Computed values

Compound; Case; Functional; Energy relative to the unstrained cell [meV/atom]; Mean in-plane stress, positive in tension [N/m]
HfPtSe3Te; freestanding sheet, biaxial strain ε_∥ = -0.8%; PET-MAD-S 1.6 (machine-learned potential); 1.107; -0.570